{"compound": "ZrNb7N8", "space_group": "C2/m", "system": "-1% biaxial strain in the (010) plane", "method": "r2SCAN", "DOS near E_F (about ±0.4 eV) [states/eV per atom]": 0.353}
{"compound": "Ag6TeSe5", "space_group": "P3m1", "system": "-3% biaxial strain in the (0001) plane", "method": "PBE", "DOS near E_F (about ±0.4 eV) [states/eV per atom]": 0.346, "E(ε) − E(0) [meV per atom]": 11.16, "average of the two in-plane principal stresses (tension taken as positive) [GPa]": -2.148}
{"compound": "orthorhombic MnPt8Fe7", "space_group": "Cmmm, No. 65", "method": "PBE", "DOS near E_F (about ±0.4 eV) [states/eV per atom]": 0.777, "spin polarisation near the Fermi level [%]": -24.46, "largest local magnetic moment (spin contribution) [μB]": 3.437}
{"compound": "hexagonal Ga2W", "space_group": "P6_3/mmc, No. 194", "method": "PBE", "DOS near E_F (about ±0.4 eV) [states/eV per atom]": 0.646}
{"compound": "hexagonal NbTaCN", "space_group": "P-6, No. 174", "system": "+2% uniaxial strain along [0001]", "method": "rev-vdW-DF2", "DOS near E_F (about ±0.4 eV) [states/eV per atom]": 0.355}
{"compound": "monoclinic W6C5", "space_group": "C2/m, No. 12", "system": "+0.5% uniaxial strain along [100]", "method": "LDA", "DOS near E_F (about ±0.4 eV) [states/eV per atom]": 0.342, "E(ε) − E(0) [meV per atom]": 0.428, "σ (uniaxial, tension positive) [GPa]": 2.669}
{"compound": "orthorhombic Ru2Si", "space_group": "Pnma, No. 62", "method": "PBEsol", "DOS near E_F (about ±0.4 eV) [states/eV per atom]": 0.777}
{"compound": "Ti2GeSi3", "space_group": "C222", "system": "+1.8% shear strain between [010] and [001]", "method": "LAK", "DOS near E_F (about ±0.4 eV) [states/eV per atom]": 0.336, "E(ε) − E(0) [meV per atom]": 1.230, "shear stress component [GPa]": 1.480}
{"compound": "monoclinic WSiC2", "space_group": "Pm, No. 6", "method": "PBE", "DOS near E_F (about ±0.4 eV) [states/eV per atom]": 0.362}
{"compound": "Hf2ZrSnTe8", "space_group": "P2/m", "method": "PBE+D3(BJ)", "DOS near E_F (about ±0.4 eV) [states/eV per atom]": 0.362}
{"compound": "C36 Co2Ti", "space_group": "P6_3/mmc, No. 194", "system": "+2% uniaxial strain along [0001], other dimensions held", "method": "PBEsol", "DOS near E_F (about ±0.4 eV) [states/eV per atom]": 1.417, "spin polarisation near the Fermi level [%]": -12.32, "largest local magnetic moment (spin contribution) [μB]": 0.485, "E(ε) − E(0) [meV per atom]": 5.573, "σ (uniaxial, tension positive) [GPa]": 7.339}
{"compound": "trigonal Mo7NbN8", "space_group": "P3m1, No. 156", "system": "-2% uniaxial strain along [0001]", "method": "LDA", "DOS near E_F (about ±0.4 eV) [states/eV per atom]": 0.430}
{"compound": "orthorhombic Al8Cu3Ti", "space_group": "C222, No. 21", "method": "PBEsol", "DOS near E_F (about ±0.4 eV) [states/eV per atom]": 0.414}
{"compound": "trigonal W2ReO9", "space_group": "P-3m1, No. 164", "method": "LDA", "DOS near E_F (about ±0.4 eV) [states/eV per atom]": 0.137}
{"compound": "trigonal Ni4Pt3Ge3Si", "space_group": "P3m1, No. 156", "system": "+1.6% biaxial strain in the (0001) plane", "method": "r2SCAN+rVV10", "DOS near E_F (about ±0.4 eV) [states/eV per atom]": 0.424}
{"compound": "CoNiSi4", "space_group": "R-3m", "system": "+1% uniaxial strain along [1-100], other dimensions held", "method": "PBEsol", "DOS near E_F (about ±0.4 eV) [states/eV per atom]": 0.209, "E(ε) − E(0) [meV per atom]": 1.139, "σ (uniaxial, tension positive) [GPa]": 2.977}